Simulation summary

Within DFT (r2SCAN), Al3Ti3Hf in P63/m, no. 176 is found to have an energy of formation of -0.36 eV per atom.

In2Ru2Y5 in Cmce, no. 64 was studied in DFT (r2SCAN), where its energy of formation equals -0.41 eV per atom.

Within DFT (r2SCAN), InRu4Hf5 in P4/mmm, no. 123 is found to have an energy of formation of -0.70 eV per atom.

Pu2GaKCl8 in P2/m, no. 10 was studied in r2SCAN+U, where its energy of formation equals -2.09 eV per atom.

RuRh2Pt6 in C2/m was studied in DFT (r2SCAN), where its energy of formation equals 0.00 eV per atom.

C16H18 in C2/c, no. 15 was studied in r2SCAN+rVV10, where its energy of formation equals -0.05 eV per atom.

Within r2SCAN+rVV10, PuCrCsS3 in Cmcm, no. 63 is found to have an energy of formation of -1.58 eV per atom.

C10H10CaO8S2 in P-1 was studied in r2SCAN+rVV10, where its energy of formation equals -0.75 eV per atom.

Within r2SCAN+rVV10, CH10BN3 in I41/amd is found to have an energy of formation of -0.22 eV per atom.

Within DFT (r2SCAN), Sn2ZrCu2S5 in C2/m, no. 12 is found to have an energy of formation of -0.77 eV per atom.

Within DFT (r2SCAN), K3PrTb2O6 in C2/m is found to have an energy of formation of -2.93 eV per atom.

Within r2SCAN+rVV10, Sr6Sb3P in P21/c, no. 14 is found to have an energy of formation of -1.21 eV per atom.

Cu2MgP2O8 in P1, no. 1 was studied in r2SCAN+U, where its energy of formation equals -2.16 eV per atom.

CuLi4O3 in Cc, no. 9 was studied in DFT (r2SCAN), where its energy of formation equals -1.64 eV per atom.

BiCuO5As in P-1, no. 2 was studied in DFT (r2SCAN), where its energy of formation equals -1.23 eV per atom.

Within r2SCAN+rVV10, C12H20N2O in P21, no. 4 is found to have an energy of formation of -0.17 eV per atom.

Within DFT (r2SCAN), copper silver selenide in Pnma, no. 62 is found to have an energy of formation of -0.12 eV per atom.

AlCrMn2 in Fm-3m, no. 225 was studied in DFT (r2SCAN), where its energy of formation equals -0.18 eV per atom.

Within r2SCAN+rVV10, CdGdCsSe3 in Cmcm, no. 63 is found to have an energy of formation of -1.59 eV per atom.

Within r2SCAN+rVV10, PuICl in P3m1, no. 156 is found to have an energy of formation of -1.78 eV per atom.

Within DFT (r2SCAN), In3Au2Mg3 in P-62m, no. 189 is found to have an energy of formation of -0.36 eV per atom.

Within DFT (r2SCAN), MoMgCa2N4 in Pmn21, no. 31 is found to have an energy of formation of -1.10 eV per atom.

SnHf4Te5 in C2/m, no. 12 was studied in r2SCAN+rVV10, where its energy of formation equals -0.74 eV per atom.

Within r2SCAN+rVV10, LaGaSb2 in P6/mmm is found to have an energy of formation of -0.83 eV per atom.

Zn2Pd9Mn in P4/mmm, no. 123 was studied in DFT (r2SCAN), where its energy of formation equals -0.33 eV per atom.

TlRb2SbO4 in I-4, no. 82 was studied in DFT (r2SCAN), where its energy of formation equals -1.44 eV per atom.

Y3CoGa3Si2 in P-62m was studied in DFT (r2SCAN), where its energy of formation equals -0.69 eV per atom.

ZrNiSrS3 in Cmcm, no. 63 was studied in DFT (r2SCAN), where its energy of formation equals -1.74 eV per atom.

Within DFT (r2SCAN), Ca2SrGe4 in Immm, no. 71 is found to have an energy of formation of -0.65 eV per atom.

In4Ag4Mg5 in I4/m, no. 87 was studied in DFT (r2SCAN), where its energy of formation equals -0.08 eV per atom.

Within r2SCAN+rVV10, BaCs2Cl4 in Pbam, no. 55 is found to have an energy of formation of -2.58 eV per atom.

Within DFT (r2SCAN), Hf4AlC2Se in P-6m2 is found to have an energy of formation of -1.03 eV per atom.